DFT results

crystal	symmetry	system	theory	remark	ΔE relative to the P-4m2 configuration [meV per atom]
TiSi3O8	I-42d	I-4 order	MACE-MPA-0 (machine-learned potential)	-	-13.97
In2SbAs	F-43m	-	PBE+D3(BJ)	doubtful: it includes the strain energy of another functional's geometry	3.717
CdZnS2	F-43m	-	LDA	-	13.93
CuPt-ordered InGaSb2	R3m	-	PBE	doubtful: it includes the strain energy of another functional's geometry	5.380
InAlSb2	R3m	-	PBE0	doubtful: it includes the strain energy of another functional's geometry	8.065
HgCdTe2	F-43m	-	Stillinger-Weber (force field)	-	0.013
Ga2PN	Ima2	Ima2 order	PBEsol	-	18.26
MgZnO2	Ima2	-	rigid-ion Morse (force field)	-	0.396
Mg2SSe	R3m	-	LDA	-	1.808
Rb3K3Ag2O2	P4mm	-	PBE0	doubtful: it includes the strain energy of another functional's geometry	-0.607
AlGaP2	Ima2	-	GFN1-xTB (tight binding)	-	1.926
HfZr3O8	I-42m	-	PBE	-	-0.134
In3AlP4	I212121	-	GFN1-xTB (tight binding)	-	-19.47
Al2AsSb	P-4m2	P222 order	MACE-MPA-0 (machine-learned potential)	-	-0.002
Zn2SSe	R3m	-	Stillinger-Weber (force field)	-	1.908
InAlP2	F-43m	-	GFN1-xTB (tight binding)	-	0.334
Al2PSb	R3m	-	LDA	doubtful: it includes the strain energy of another functional's geometry	14.50
GaBP2	P-4m2	Pmm2 order with 33% unlike pairs	PBE+D3(BJ)	doubtful: it includes the strain energy of another functional's geometry	-0.001
CuZnO2	F-43m	-	LDA	doubtful: it includes the strain energy of another functional's geometry	-27.18
GaAlSb2	R3m	-	LDA	-	-0.806
Ga2PAs	Ima2	-	PET-OMAD-S (machine-learned potential)	-	0.782
Cd2SeS	Ima2	-	SevenNet-0 (machine-learned potential)	-	1.314
Sc2Ru3Cu3C2	P4mm	-	r2SCAN	doubtful: it includes the strain energy of another functional's geometry	-12.05
Al2PAs	R3m	-	GFN1-xTB (tight binding)	doubtful: it includes the strain energy of another functional's geometry	2.549